## OH-terminated m-HfO2(-111) (terminal OH: 2.3 nm⁻², bridging OH: 2.3 nm⁻²), C atom (in C12H30N4W; bonded to 3 H and N; C-N 1.48 Å) of reacted W(NtBu)2(NMe2)2 (turned into C12H31N4OW (with OH from the slab, on Hf and O)), coverage 0.57 per nm²
HSE06 ΔSCF on r²SCAN+rVV10 geometries results
remark: not checked against measurements; other products may be lower
shift in C 1s binding energy relative to C bonded to 3 H and N in gaseous BTBMW: -1.25 eV

## SiO2(101) (α-cristobalite, single SiOH: 4.9 nm⁻²), C atom (in C3H9ClSbSeSi; bonded to 3 H and Si; one of 3 alike) of the adsorbed product of the step O-SbCl2* + Se(SiMe3)2 → O-SbCl(Se(SiMe3))* + SiMe3Cl (earlier: SbCl3 binds at O-H and loses Cl as HCl), coverage 0.61 per nm²
PBEsol ΔSCF on r²SCAN+rVV10 geometries results
remark: not checked against measurements; the product may have lower forms; less sure, as electrons probably drifted into a level that the hole pulls down
core-level C 1s binding-energy shift (relative to C bonded to 3 H and Si in gaseous Se(SiMe3)2): -0.29 eV